rhombohedral Hg₂SiF₆ in R3m by r2SCAN meta-GGA → volume 19.1 Å³ per atom
hexagonal Mg₂Ir₃Ge in P6₃/mmc by a learned potential, which relaxed it where DFT didn't → volume, as a learned potential alone relaxes it 15.79 Å³ per atom, formation energy, as a learned potential alone relaxes it -0.342 eV per atom, energy above rivals, as a learned potential alone relaxes it 26 meV per atom
LiInGeS4 in Pc by DD-r²SCANH with spin-orbit coupling → calculated band gap 4.21 eV
trigonal LiGeSbTe₃ in P3m1, start: r²SCAN by G0W0 from r²SCAN → least direct gap by G0W0 from r2SCAN 1.16 eV, excess of the least direct gap over the band gap by G0W0 from r2SCAN 0.07 eV